Relaxed structures from a DFT study of Be on Ga's site next to a vacancy of Ga in Ga2O3 (C2/m); on the Ga site with 4 O at a mean 1.84 Å and the Ga site with 6 O at a mean 2.00 Å

They can include metastable forms, forms that only their symmetry keeps from distorting, and reference structures, such as a clean host or a free molecule. Many lattices were held, and may come from another functional. Learned potentials proposed many of the starting structures, and made any amorphous part.

A supercell with the defect (1 Be, 66 Ga and 102 O atoms, charge -1, net moment 1 μB), relaxed in HSE06:
169
Lattice="-3.3507 -4.5598 -11.2842 -1.3888 -12.1593 5.641 -10.8679 6.0797 -5.6454" pbc="T T T"
Ga -13.488 1.552 -15.242
O -13.148 -4.522 -13.532
O -13.055 -1.51 -13.491
O -13.063 1.533 -13.475
Ga -10.169 0.113 -12.953
Ga -10.188 -2.975 -12.941
O -9.199 -1.442 -12.67
O -9.176 -4.492 -12.612
Ga -13.38 -6.073 -12.351
Ga -13.422 -3.035 -12.344
Ga -13.399 0.004 -12.326
O -11.56 -5.895 -11.826
O -11.538 -2.996 -11.674
O -11.505 0.025 -11.66
O -5.493 -4.655 -11.62
O -13.609 -4.557 -10.948
O -7.476 -3.088 -10.912
O -13.581 -1.505 -10.939
O -13.582 -7.589 -10.812
O -8.035 -6.561 -10.655
Ga -11.699 -4.632 -10.345
Ga -11.665 1.521 -10.258
Ga -11.663 -10.487 -10.242
Ga -5.397 -6.096 -10.184
Ga -5.628 -3.048 -10.206
Ga -11.677 -1.571 -10.223
O -8.955 -7.18 -9.969
O -9.723 -10.481 -9.896
O -3.563 -6.076 -9.892
O -9.759 -1.606 -9.909
O -9.76 1.487 -9.919
Be -12.341 -7.58 -9.79
O -9.903 -4.624 -9.756
Ga -8.582 -9.072 -9.59
Ga -8.824 -3.197 -9.574
Ga -8.813 -0.066 -9.625
O -11.871 -6.227 -9.224
O -11.979 -12.045 -9.099
O -12.034 -8.963 -9.094
O -5.872 -7.599 -9.108
O -5.913 -4.619 -9.09
O -12.107 -3.078 -9.102
O -5.893 -1.514 -9.069
O -11.996 -0.019 -9.1
O -12.028 3.037 -9.087
Ga -10.271 -5.937 -8.306
O -8.343 -12.083 -7.857
O -8.344 -0.005 -7.854
O -8.185 -9.082 -7.834
O -8.233 -3.024 -7.835
O -8.415 -6.005 -7.737
Ga -5.436 -10.655 -7.301
Ga -11.559 -8.929 -7.312
Ga -5.453 -7.599 -7.307
Ga -5.468 -4.569 -7.3
Ga -11.584 -3.148 -7.34
Ga -5.426 -1.514 -7.286
Ga -11.535 -0.05 -7.327
Ga -11.576 3.029 -7.319
O -10.411 -7.54 -7.214
O -4.457 -12.18 -7.001
O -10.582 -10.512 -7.038
O -4.471 -9.114 -7.029
O -4.455 -6.081 -7.042
O -10.504 -4.561 -7.014
O -4.471 -3.059 -7.025
O -10.577 -1.583 -7.042
O -10.592 1.509 -7.015
O -10.596 4.537 -6.959
Ga -8.688 -13.589 -6.696
Ga -8.679 -10.569 -6.692
Ga -2.55 -3.031 -6.665
Ga -8.666 -1.529 -6.704
Ga -8.659 1.517 -6.699
Ga -8.612 -7.543 -6.634
Ga -8.628 -4.505 -6.601
O -6.812 -13.691 -6.011
O -6.782 -10.642 -5.999
O -12.9 -9.097 -6.022
O -6.749 -7.584 -5.976
O -6.745 -4.538 -5.954
O -6.764 -1.494 -5.991
O -6.761 1.519 -6.009
O -13.014 -6.093 -5.866
O -8.851 -12.154 -5.279
O -8.818 -9.112 -5.268
O -2.7 -4.57 -5.285
O -8.83 0.015 -5.287
O -8.806 3.047 -5.279
O -8.797 -6.077 -5.17
O -8.812 -3.01 -5.233
O -2.762 -1.592 -5.248
Ga -6.972 -12.145 -4.595
Ga -6.933 -9.118 -4.575
Ga -13.092 -7.557 -4.625
Ga -6.924 -3.01 -4.559
Ga -6.931 0.036 -4.597
Ga -6.933 3.115 -4.6
Ga -6.942 -6.067 -4.541
O -5.102 -15.237 -4.267
O -5.075 -12.14 -4.277
O -5.028 -9.12 -4.275
O -11.169 -7.635 -4.3
O -5.022 -6.082 -4.267
O -11.156 -1.529 -4.289
O -11.146 1.547 -4.314
O -11.183 -4.563 -4.246
O -5.019 -3.028 -4.221
O -5.014 0.048 -4.217
Ga -4.167 -13.688 -3.987
Ga -4.044 -10.641 -3.987
Ga -10.179 -9.142 -3.985
Ga -4.036 -7.605 -3.987
Ga -10.22 -6.098 -4.004
Ga -4.041 -4.561 -4.006
Ga -10.192 -3.057 -3.971
Ga -10.189 0 -4.017
Ga -10.116 3.028 -3.976
Ga -4.053 -1.494 -3.942
O -7.293 -10.637 -3.422
O -7.26 -7.609 -3.414
O -7.263 -4.537 -3.417
O -7.223 -1.478 -3.431
O -7.261 1.577 -3.442
O -3.631 -13.704 -2.23
O -3.594 -10.648 -2.224
O -9.736 -9.125 -2.207
O -3.581 -7.62 -2.215
O -9.797 -6.098 -2.214
O -3.55 -4.591 -2.237
O -9.761 -3.054 -2.188
O -3.585 1.635 -2.241
O -3.712 -1.498 -2.097
Ga -6.795 -10.656 -1.655
Ga -6.812 -7.607 -1.643
Ga -6.853 -4.585 -1.641
Ga -6.793 -1.488 -1.641
O -5.803 -12.169 -1.357
O -5.828 -9.126 -1.372
O -5.812 -6.089 -1.376
O -5.863 -3.066 -1.356
O -11.994 -4.572 -1.3
Ga -3.94 0.163 -1.156
Ga -3.831 -12.168 -1.067
Ga -3.914 -9.144 -1.052
Ga -10.048 -7.59 -1.051
Ga -3.903 -6.126 -1.063
Ga -3.95 -3.137 -1.103
Ga -10.036 -4.567 -1.027
O -2.041 -9.116 -0.376
O -8.163 -7.601 -0.373
O -2.004 -6.091 -0.382
O -8.198 -4.677 -0.43
O -2.092 -2.965 -0.364
O -4.021 -4.62 0.316
O -4.129 -10.565 0.355
O -4.09 -7.574 0.368
O -10.224 -6.062 0.382
Ga -2.218 -10.704 1.019
Ga -2.194 -7.639 1.032
Ga -2.162 -4.589 1.024
O -6.427 -9.028 1.369
Ga -5.446 -10.557 1.618
Ga -5.441 -7.504 1.648
O -2.536 -9.141 2.2
O -2.516 -6.089 2.195
O -2.623 -12.176 2.303
Ga -2.093 -12.179 4.033
Ga -2.097 -9.138 3.974

A supercell with the defect (1 Be, 66 Ga and 102 O atoms, charge -1, net moment 3 μB), relaxed in HSE06:
169
Lattice="-3.3507 -4.5598 -11.2842 -1.3888 -12.1593 5.641 -10.8679 6.0797 -5.6454" pbc="T T T"
Ga -13.559 -1.504 -15.275
Ga -13.554 1.508 -15.277
O -13.061 -4.557 -13.468
O -13.083 -1.508 -13.502
O -13.084 1.517 -13.502
Ga -10.144 -3.171 -12.924
Ga -10.158 -0.006 -12.935
O -9.211 -1.562 -12.666
O -9.135 -4.645 -12.578
Ga -13.315 -6.077 -12.303
Ga -13.401 -3.024 -12.337
Ga -13.407 0.004 -12.334
O -5.374 -4.541 -11.666
O -11.531 -3.035 -11.659
O -11.511 -0.003 -11.648
O -11.521 -6.077 -11.406
Ga -9.464 -6.077 -11.266
O -7.456 -6.079 -11.085
O -13.582 -7.593 -10.878
O -13.585 -4.559 -10.882
O -7.436 -3.031 -10.918
O -13.568 -1.517 -10.919
Ga -5.578 -3.043 -10.26
Ga -11.662 -10.628 -10.229
Ga -11.711 -7.64 -10.207
Ga -5.669 -6.083 -10.239
Ga -11.713 -4.515 -10.215
Ga -11.656 -1.532 -10.24
Ga -11.667 1.511 -10.243
O -9.836 -7.5 -9.965
O -9.839 -4.663 -9.96
O -3.69 -6.077 -9.921
O -9.754 -1.603 -9.904
O -9.757 1.477 -9.904
Ga -8.802 -8.968 -9.648
Ga -8.797 -3.202 -9.647
Ga -8.791 -0.069 -9.627
O -11.997 -12.149 -9.071
O -12.03 -9.122 -9.055
O -5.899 -7.609 -9.078
O -5.91 -4.556 -9.087
O -12.039 -3.037 -9.057
O -5.892 -1.513 -9.09
O -11.999 -0.018 -9.081
O -11.981 3.033 -9.099
O -12.008 -6.079 -8.762
O -8.363 -12.154 -7.853
O -8.404 -9.076 -7.851
O -8.247 -6.086 -7.784
O -8.4 -3.099 -7.847
O -8.344 -0.025 -7.846
Ga -5.414 -10.655 -7.296
Ga -11.535 -9.024 -7.292
Ga -5.45 -7.602 -7.304
Ga -5.436 -4.555 -7.323
Ga -11.546 -3.153 -7.293
Ga -5.41 -1.502 -7.326
Ga -11.565 -0.05 -7.3
Ga -11.556 3.022 -7.316
Be -11.507 -6.085 -7.074
O -4.415 -12.165 -6.997
O -10.599 -10.605 -7.005
O -4.45 -9.117 -7.003
O -10.634 -7.453 -6.99
O -4.459 -6.08 -7.013
O -10.636 -4.715 -6.988
O -4.443 -3.037 -7.022
O -10.592 -1.583 -7.002
O -10.579 1.486 -7.009
O -10.568 4.545 -7.014
Ga -8.694 -13.694 -6.692
Ga -8.686 -10.627 -6.723
Ga -8.762 -7.609 -6.65
Ga -8.766 -4.564 -6.652
Ga -2.519 -3.034 -6.707
Ga -8.676 -1.551 -6.716
Ga -8.673 1.504 -6.688
O -6.771 -1.536 -6.051
O -6.781 -13.665 -6.029
O -6.793 -10.624 -6.028
O -12.897 -9.118 -6.017
O -6.806 -7.579 -6.019
O -12.823 -6.076 -6.04
O -6.79 -4.574 -6.03
O -6.771 1.514 -6.021
O -8.846 -12.162 -5.288
O -8.849 -9.113 -5.272
O -2.695 -4.559 -5.282
O -8.831 -3.031 -5.257
O -2.68 -1.512 -5.32
O -8.819 -0.024 -5.258
O -8.829 3.03 -5.259
O -8.827 -6.065 -5.231
Ga -6.906 -3.08 -4.657
Ga -6.97 -12.155 -4.62
Ga -6.959 -9.104 -4.605
Ga -13.037 -7.587 -4.639
Ga -6.946 -6.071 -4.575
Ga -6.908 0.043 -4.644
Ga -6.939 3.047 -4.564
O -5.057 -15.205 -4.274
O -5.064 -12.148 -4.28
O -5.05 -9.096 -4.28
O -11.139 -7.624 -4.253
O -5.029 -6.072 -4.284
O -5.022 -3.025 -4.283
O -11.148 -1.516 -4.257
O -5.022 0.004 -4.281
O -11.161 1.513 -4.264
O -11.136 -4.549 -4.243
Ga -4.095 -13.679 -3.994
Ga -4.09 -10.626 -3.987
Ga -10.178 -9.156 -3.961
Ga -4.039 -7.589 -3.977
Ga -10.183 -6.09 -3.963
Ga -4.038 -4.556 -3.99
Ga -4.015 -1.509 -4.02
Ga -10.168 0.005 -3.96
Ga -10.166 -3.03 -3.942
O -7.352 -1.519 -3.52
O -7.289 -10.629 -3.448
O -7.284 -7.59 -3.43
O -7.24 -4.525 -3.43
O -7.239 1.503 -3.429
O -3.436 -1.518 -2.307
O -3.582 -13.671 -2.239
O -3.587 -10.626 -2.228
O -9.715 -9.138 -2.19
O -3.609 -7.58 -2.2
O -9.718 -6.091 -2.193
O -3.564 -4.564 -2.225
O -9.696 -3.035 -2.175
O -3.577 1.532 -2.235
Ga -6.807 -10.623 -1.677
Ga -6.819 -7.545 -1.655
Ga -6.802 -4.404 -1.641
O -5.812 -12.142 -1.384
O -5.841 -9.091 -1.385
O -5.858 -6.007 -1.384
O -11.955 -4.562 -1.367
O -5.781 -2.94 -1.297
Ga -3.847 -12.152 -1.066
Ga -3.874 -3.01 -1.12
Ga -3.877 -0.024 -1.128
Ga -3.924 -9.107 -1.048
Ga -10.049 -7.607 -1.032
Ga -3.953 -6.054 -1.028
Ga -10.048 -4.57 -1.039
O -2.035 -9.126 -0.366
O -8.162 -7.596 -0.355
O -2.038 -6.097 -0.361
O -8.181 -4.558 -0.369
O -2.019 -3.066 -0.371
O -4.079 -10.642 0.344
O -4.098 -7.596 0.364
O -10.223 -6.085 0.378
O -4.08 -4.571 0.376
Ga -2.168 -10.656 1.008
Ga -2.199 -7.604 1.046
Ga -2.214 -4.566 1.044
O -6.409 -9.095 1.35
O -6.406 -6.008 1.372
Ga -5.421 -10.617 1.636
Ga -5.446 -7.546 1.652
O -2.501 -12.158 2.188
O -2.521 -9.128 2.197
O -2.531 -6.091 2.217
Ga -2.072 -12.169 3.97
Ga -2.069 -9.116 3.973
